TiMnSr2O6 [Fm-3m] / r2SCAN+U / vibrational Helmholtz energy A_vib at 50 K: 62 meV per atom / vibrational Helmholtz energy A_vib at 100 K: 61 meV per atom / vibrational Helmholtz energy A_vib at 200 K: 52 meV per atom / vibrational Helmholtz energy A_vib at 298 K: 35 meV per atom / vibrational Helmholtz energy A_vib at 600 K: -53 meV per atom / vibrational Helmholtz energy A_vib at 1000 K: -226 meV per atom